Computed values

Calculations on a substitutional cobalt impurity at the titanium site in rutile (TiO2) (overall spin moment 3 μB when the defect charge is +2, 2 μB when it is +1) with DFT-HSE06 (remark: the same atoms are lower as another defect; one charge is never the lowest (negative U); the carrier changes its orbital on the way; depends on the cell's size; the host also self-traps holes; from an extrapolated curve; such barriers missed their lab check, and real ones can be far lower) yield an Eb,p (classical, CC diagram, q = +1 before capture) of 0.08 eV and a Marcus barrier height for hole trapping at the defect with charge +1 of 0.07 eV.